Ni(CH3NC(CH2)NCH3) adsorbed on Si-terminated NiSi2(111) by rev-vdW-DF2 (remark: some starts fell apart, so it may be short-lived) → shortest bond from adsorbate Ni to surface Si 2.27 Å, shortest bond from adsorbate Ni to surface Ni 2.62 Å, shortest bond from adsorbate C to surface Si 2.06 Å, shortest bond from adsorbate N to surface Si 1.77 Å, C-C bond length within the adsorbate 1.48 Å, longest C-N bond length within the adsorbate 1.47 Å
N_O defect in a-In-Ga-O (In/Ga = 3/1), site: O, original bond lengths: O–Ga 1.84 and 1.98 Å, O–In 2.24 and 2.43 Å by HSE06 (relaxed in HSE06) (remark: a learned potential made the glass; not checked against measurements, and a related check on crystals missed; one site in one model) → transition level below conduction band (+1/0) 0.03 eV, transition level below conduction band (0/-1) 0.59 eV, transition level above valence band (+1/-1) 2.03 eV, transition level above valence band (+1/0) 2.31 eV, transition level above valence band (0/-1) 1.75 eV
the gas-phase reaction Co(acac)3 → Co(acac)2 + acac, acac: acetylacetonato by a collision-limit estimate on ωB97M-V//PBE0-D3(BJ) (remark: not checked against measurements; the functionals disagree widely) → log10 of an upper bound on the high-pressure rate constant in s⁻¹ (200 °C) 3.7, log10 of an upper bound on the high-pressure rate constant in s⁻¹ (300 °C) 7.2, log10 of an upper bound on the high-pressure rate constant in s⁻¹ (400 °C) 9.6
WSi2 (space group I4/mmm), vacancy-mediated Na diffusion, substitutional on the Si site, paired with V_Si by RPBE on r2SCAN geometries (remark: not checked against measurements; may not be converged with the cell's size) → solute-vacancy binding energy (positive if they attract) 0.03 eV
grain boundary diffusion of F in bcc Mo along the Σ3(111)[1-10] symmetric tilt boundary by DFT (PBEsol) (remark: the same calculation in r2SCAN missed its lab check) → migration barrier of the interstitial F (along [1-10]) 0.88 eV, migration barrier of the interstitial F (along [11-2]) 0.88 eV
Br-covered Si(001)-2×1, neutral Ge atom on Si's site, 2.36 nm² cell by RPBE//r2SCAN+rVV10 (remark: r2SCAN+rVV10 missed its lab check) → segregation energy from the ninth atomic layer to the sixth atomic layer (negative if favourable) 0.00 eV
SiH3Cl adsorbate on W(110) by rev-vdW-DF2 (remark: this method missed its lab check on binding energies; some starts fell apart, so it may be short-lived) → harmonic free energy of adsorption at 10 Pa (200 °C) -1.54 eV, harmonic free energy of adsorption at 10 Pa (300 °C) -1.29 eV, harmonic free energy of adsorption at 10 Pa (400 °C) -1.04 eV
gas-phase abstraction Ir(acac)(cod) + OH → Ir(CH3C(O)CHC(CH2)O)(cod) + H2O, acac: acetylacetonate, cod: 1,5-cyclooctadiene by transition-state theory with Eckart tunneling on ωB97M-V//ωB97X-D3(BJ) (remark: not checked against measurements; part of the path wasn't followed, so the barrier may be higher; overstated, as the saddle lies below the reactants) → log10 of the reaction probability per collision (100 °C, high-pressure limit) -1.4, log10 of the reaction probability per collision (200 °C, high-pressure limit) -2.2, log10 of the reaction probability per collision (300 °C, high-pressure limit) -2.7, log10 of the reaction probability per collision (400 °C, high-pressure limit) -2.9
the gas-phase dissociative ionization e⁻ + InF(OH) → In(OH)⁺ + F + 2 e⁻ by CCSD(T)//ωB97X-D3(BJ) (remark: not checked against measurements) → thermochemical threshold energy at 0 K 11.97 eV
the gas-phase dissociative electron attachment e⁻ + SiH3CH2SiH2Me → SiH2Me + CH2SiH3⁻, parent molecule: 1,3-disilabutane by r2SCAN-D4//ωB97X-D3(BJ) (remark: not checked against measurements) → thermochemical threshold energy at 0 K 2.62 eV
non-crystalline In–Ga–Zn oxide with [In]:[Ga]:[Zn] = 1:1:2, Zn atom (bonded to 4 O at 1.90 to 2.03 Å), undefected host, quenched structure no. 4 by DFT (r2SCAN) (remark: such values missed their lab check; a learned potential made the glass; the sign means little, as η is near 1) → quadrupole coupling C_Q of ⁶⁷Zn -18.9 MHz, field-gradient asymmetry η 0.97
a Ge dangling bond (backed by three Ge) near the interface of GeO2 on Ge(001), 0.9 Å into the Ge from interface 1, total charge 0, reaction: Ge• + H2 → Ge-H + H by RPBE (remark: one path at one site in one model; not checked against measurements) → forward barrier 1.72 eV
SiH3(NiPr2) adsorbed on bare CoSi2(111), ending in a Si-Co-Si trilayer, coverage 0.91 per nm², intact by r2SCAN+rVV10 (remark: at best metastable, as a reacted form is lower in r2SCAN+rVV10) → net Bader charge on the adsorbate 0.02 e, work function change on adsorption -1.29 eV
methylated amorphous SiO2 as a model for SiOCH, with 2.8 Si–CH3 nm⁻² and 1.4 OH nm⁻², tricarbonyl(1,3-cyclohexadiene)ruthenium adsorbed on a full inhibitor layer of acetic acid (bound by AcOH + OH* → C2H3O2* + H2O; 0.7 per nm²), 1.45 nm² surface unit cell, gas-phase pressure of 10 Pa by transition-state theory on optB88-vdW//r2SCAN+rVV10 (remark: not checked against measurements; one patch of a glass that a learned potential made; the slab may have a lower form; with estimated vibrations) → log10 of the equilibrium fractional coverage by the intact molecule, ignoring reactions (250 °C) -7.6
CHCCHCHCHCHO* dissociation to CHCCHCCHCHO* + H* at the (0001) surface of ruthenium by harmonic transition-state theory on r2SCAN+rVV10//rev-vdW-DF2 (remark: the same calculation in rev-vdW-DF2 missed its lab check on barriers) → log10 of the forward rate constant in s⁻¹ (200 °C) 10.4, log10 of the forward rate constant in s⁻¹ (300 °C) 10.9, log10 of the forward rate constant in s⁻¹ (400 °C) 11.3, log10 of the backward rate constant in s⁻¹ (300 °C, per site at unit coverages) 6.3
a free-standing (001) film of 2 cation layers cut from tetragonal (P42/nmc) ZrO2, indexed on a 3.6 × 3.6 × 5.2 Å cell, with 2 × (O replaced by 2 F) on each face per 26 Å² cell by HSE06 on r2SCAN+rVV10 geometries (remark: not checked against measurements; the film left that phase as it relaxed, and what it became depends on the search) → excess energy per surface area (mean of both faces, relative to the crystal and free HF and H2O at 0 K) -1.326 J/m², energy relative to the bulk monoclinic (P21/c) phase and free HF and H2O at 0 K -973.7 meV per cation, energy change from the bare film (per O replaced by 2 F, taking up HF and giving off H2O, negative if favorable) -2.008 eV, magnitude of the difference between its faces' vacuum levels 0.00 eV